Computed values

According to ωB97X-D3(BJ), gaseous BH3(py) (name: trihydrido(pyridine)boron) has a distance from the boron centre to a ligand hydrogen atom of 1.219 angstrom, a B–N separation of 1.623 angstrom, a smallest H–B–H valence angle of 113 °, a θ_max(H–B–H) of 114 °, a smallest hydrogen–boron–nitrogen angle of 105 ° and a widest angle at boron between B–H and B–N bonds of 106 °. At the ωB97M-V/SMD//B3LYP-D4 level, Si–N bond cleavage in the silicon nitride cluster model Si(NHSiH₃)₂F-NHSiH₃ by HF with HCl in aqueous solution (reactants plus 3 explicit H2O, preformed etchant complex conc. 1 M, associative mechanism) (remark: this method missed its lab check) shows a ΔE_el(separated reactants → reactant complex) of -47.2 kJ/mol, an electronic energy of TS1 (Si–F bond formation) relative to the isolated reactants of -44.9 kJ/mol, an electronic energy of adduct IM1 with respect to the separated reactants of -104.3 kJ/mol, a TS2 electronic energy (H transfer, vs. free reactants) of -95.7 kJ/mol, an electronic energy of the adduct intermediate IM2 with respect to the separated reactants of -114.7 kJ/mol and an electronic energy of the third transition state (formation of the Si–O bond) with respect to the isolated reactants of -103.9 kJ/mol.